LDA on r2SCAN+rVV10 geometries run on vacuum-separated ZrO2 (100) slab containing 6 cation planes and constructed from the nonpolar orthorhombic structure (space group Pbcn), planes indexed in a 5.0 Å × 5.6 Å × 5.2 Å cell, no surface passivation, after in-plane cell relaxation, using pre-relaxation areas (remark: not checked against measurements; the Pbcn crystal isn't quite a minimum; the film left that phase as it relaxed, and what it became depends on the search) finished: surface excess energy per unit area relative to the parent crystal, averaged over both sides = 1.370 J/m2, ΔE vs. bulk monoclinic (P21/c) = 612.9 meV per cation, magnitude of the vacuum potential step across the slab = 0.26 eV
r2SCAN+rVV10 run on slab model of the monoclinic HfO2 (101) surface (P21/c, free-standing, 3 cation layers), no adsorbates (remark: not checked against measurements; the film left that phase as it relaxed, and what it became depends on the search) finished: surface excess energy per unit area relative to the parent crystal, averaged over both sides = 1.817 J/m2, ΔE vs. bulk monoclinic (P21/c) = 1543.9 meV per cation, magnitude of the vacuum potential step across the slab = 0.00 eV